Calculated properties

Crystal; Space group; System; Theory; Remark; Surface energy γ [J m⁻²]
Pd7B3(10-11) surface; P63mc; -; r2SCAN meta-GGA; -; 1.6
LaMoN3(110) surface; Cm; -; r2SCAN meta-GGA; may be polar; 1.2
Ba3Sn4Ge2; P3m1; (10-13) surface; r2SCAN meta-GGA; -; 0.6
ScIrTe(100) surface; F-43m; -; r2SCAN meta-GGA; -; 1.3